Computed values

## YbPbTe2 in R-3m
SevenNet-0 (machine-learned potential) results
remark: without LO-TO splitting
top zone-centre optical mode: 110 cm^-1

## Fe2Co3Au3 in Pmmm, 8 GPa
PW91 results
DOS near E_F (about ±0.2 eV): 0.786 states/eV per atom
spin polarization ratio near the Fermi energy: -64.05 %
largest local magnetic moment (spin contribution): 2.962 μB